{"formula": "WPd6Zn", "sg": "P4/mmm, no. 123", "case": "neutral vacancy on the W sublattice, relative to the pure elements, supercell of 32 atoms", "xc": "DFT-r2SCAN", "energy of formation [eV]": 0.9}
{"formula": "IrCu2Al3", "sg": "P4/mmm, no. 123", "case": "neutral vacancy on the Cu sublattice, relative to the pure elements, supercell of 24 atoms", "xc": "DFT-PBEsol", "energy of formation [eV]": 0.3}
{"formula": "KNa2Au3P2", "sg": "R-3m, no. 166", "case": "neutral vacancy on the Na sublattice, relative to the pure elements, supercell of 32 atoms", "xc": "DFT-PBEsol", "remark": "doubtful", "energy of formation [eV]": 1.4}
{"formula": "SrInBi2", "sg": "P4/mmm, no. 123", "case": "neutral interstitial Sr, relative to the pure elements, supercell of 32 atoms", "xc": "DFT-r2SCAN", "energy of formation [eV]": -0.9}
{"formula": "K5PdO2Br", "sg": "P4/mmm, no. 123", "case": "neutral interstitial K, relative to the pure elements, supercell of 36 atoms", "xc": "DFT-PBEsol", "energy of formation [eV]": 0.9}
{"formula": "Sc7As2Te2", "sg": "Imm2, no. 44", "case": "neutral interstitial Te, relative to the pure elements, supercell of 33 atoms", "xc": "DFT-HSE06", "remark": "doubtful: it includes the strain energy of another functional's geometry", "energy of formation [eV]": -0.3}
{"formula": "CsLiMnTe2", "sg": "I-4m2, no. 119", "case": "neutral vacancy on the Mn sublattice, relative to the pure elements, supercell of 45 atoms", "xc": "r2SCAN+rVV10", "remark": "not the ground state; doubtful: it includes the strain energy of another functional's geometry", "energy of formation [eV]": 2.4}
{"formula": "Hf3Zr7Ga3Sb3", "sg": "P-62m, no. 189", "case": "neutral Zr-on-Hf antisite defect, relative to the pure elements, supercell of 32 atoms", "xc": "DFT-HSE06", "remark": "doubtful: it includes the strain energy of another functional's geometry", "energy of formation [eV]": -0.3}
{"formula": "Ag6ZnGa", "sg": "P4/mmm, no. 123", "case": "neutral interstitial Zn, relative to the pure elements, supercell of 32 atoms", "xc": "r2SCAN+D4", "energy of formation [eV]": 1.7}
{"formula": "V3WAl2C2", "sg": "P3m1, no. 156", "case": "neutral vacancy on the W sublattice, relative to the pure elements, supercell of 32 atoms", "xc": "DFT (LDA)", "remark": "doubtful: it includes the strain energy of another functional's geometry", "energy of formation [eV]": 2.4}
{"formula": "VSe2 (vanadium(IV) selenide)", "case": "neutral vanadium-on-Se antisite defect in a sheet, supercell of 36 atoms, under vanadium-rich conditions", "xc": "DFT (LDA)", "remark": "doubtful: it includes the strain energy of another functional's geometry", "energy of formation [eV]": 2.0}
{"formula": "OsTlCl6", "sg": "R-3m, no. 166", "case": "neutral Cl-on-Os antisite defect, relative to the pure elements, supercell of 32 atoms", "xc": "DFT-PBEsol", "energy of formation [eV]": 5.2}
{"formula": "Al2NP", "sg": "R3m", "case": "neutral Al vacancy (4-fold site), 52-atom cell, from the pure elements", "xc": "r2SCAN+D3(BJ)", "energy of formation [eV]": 2.1}
{"formula": "InGa7As3Sb5", "sg": "Pm, no. 6", "case": "neutral vacancy on the As sublattice (site 2 of 3), relative to the pure elements, supercell of 32 atoms", "xc": "mBEEF", "remark": "doubtful: it includes the strain energy of another functional's geometry", "energy of formation [eV]": 2.8}
{"formula": "Sr3Pt4Zn4", "sg": "Immm, no. 71", "case": "neutral vacancy on the Zn sublattice (3-fold site), relative to the pure elements, supercell of 33 atoms", "xc": "DFT-r2SCAN", "energy of formation [eV]": 1.3}
{"formula": "MgMn2Rh3", "sg": "P4/mmm, no. 123", "case": "neutral Rh-on-Mn antisite defect, relative to the pure elements, supercell of 24 atoms", "xc": "DFT-PBEsol", "energy of formation [eV]": 1.0}
{"formula": "Cs2Te3", "sg": "Immm, no. 71", "case": "neutral interstitial Cs, supercell of 35 atoms, under cesium-rich conditions", "xc": "SevenNet-l3i5 (machine-learned potential)", "energy of formation [eV]": -0.3}
{"formula": "L12 CrNi3", "sg": "Pm-3m", "case": "neutral O interstitial, 32-atom cell, Cr-rich", "xc": "DFT-PBEsol", "remark": "doubtful", "energy of formation [eV]": 1.6}
{"formula": "MgMoFe4", "sg": "F-43m, no. 216", "case": "neutral Mo-on-Fe antisite defect, relative to the pure elements, supercell of 24 atoms", "xc": "SevenNet-l3i5 (machine-learned potential)", "energy of formation [eV]": 0.2}
{"formula": "ordered AlAs0.8Sb0.2", "sg": "Cm, no. 8", "case": "neutral vacancy on the Al sublattice (site 5 of 5), relative to the pure elements, supercell of 50 atoms", "xc": "r2SCAN+D4", "remark": "doubtful: it includes the strain energy of another functional's geometry", "energy of formation [eV]": 4.1}
{"formula": "Zr3NbC2N2", "sg": "P-6m2", "case": "neutral Zr vacancy (next to 3 C and 3 N), 32-atom cell, from the pure elements", "xc": "optB88-vdW", "remark": "doubtful: it includes the strain energy of another functional's geometry", "energy of formation [eV]": 5.6}
{"formula": "CsCl-type TiZn", "case": "neutral vacancy on the Zn sublattice, supercell of 32 atoms, under zinc-rich conditions", "xc": "DFT-r2SCAN", "energy of formation [eV]": 2.0}
{"formula": "Pt2Cu3", "sg": "Pm, no. 6", "case": "neutral Cu-on-Pt antisite defect (site 1 of 4), supercell of 30 atoms, under copper-rich conditions", "xc": "vdW-DF-cx", "remark": "doubtful: it includes the strain energy of another functional's geometry", "energy of formation [eV]": -0.1}
{"formula": "Mg4Bi3", "sg": "I-43d, no. 220", "case": "neutral Bi-on-Mg antisite defect, supercell of 28 atoms, under bismuth-rich conditions", "xc": "DFT-r2SCAN", "energy of formation [eV]": 0.5}